Computed values

PBEsol on HSE06 geometries predicts that a Sn vacancy (V_Sn) in rutile tin(IV) oxide (charge -2, spin 1, about Ci symmetry, nucleus: Sn with 6 O at 2.04 to 2.07 Å, 3.96 Å from the atom with the most spin, mean of 2 alike) (remark: this charge is never the stable one; the isotropic part lacks core polarization) has a ¹¹⁹Sn isotropic hyperfine parameter of 15.5 MHz and a ¹¹⁹Sn dipolar hyperfine coupling T (A∥ = a_iso + 2T) of -0.23 MHz.